Compound & System & Theory & Remark & Result \\
\hline
H_i in a-In-Zn-O (In:Zn = 5:1) & E_F at the CBM, referenced to ½H₂ & DFT-HSE06 & a learned potential made the glass; the activation energy is too high, to judge by measurements; some of HISS's saddles weren't converged & sample-to-sample standard deviation of the sum of the lowest formation energy and the long-range migration barrier, charge state +1 0.08 eV \\
O-vacancy defect in a-In-Ga-Zn-O of metal composition In:Ga:Zn = 1:3:2 (atomic) & E_F at the CBM, referenced to ½O₂ & HISS & a learned potential made the glass; not checked against measurements & sample-to-sample standard deviation of the sum of the lowest formation energy and the long-range migration barrier, charge state +2 0.18 eV \\